Calculated properties

Formula & Symmetry & Method & Average electron effective mass [m0] \\
\hline
calcium titanium tin oxide (Ca$_2$TiSnO$_6$) & P4/mmm & DFT-PBE & 0.67 \\